DFT results

Compound	Symmetry	Method	Remark	Result
Li2CdGeSe2S2	P1, triclinic	DFT (PBEsol)	-	hole mass (harmonic mean over directions) 0.564 m_e; shear modulus (Hill average) 14.73 GPa; Young's modulus (Hill average) 39.08 GPa; Poisson's ratio (Hill average) 0.326; longitudinal speed of sound in a polycrystal 3.852 km/s
InSb3STeSe4	Cm, monoclinic	r2SCAN+D3(BJ)	doubtful	hole mass (harmonic mean over directions) 0.337 m_e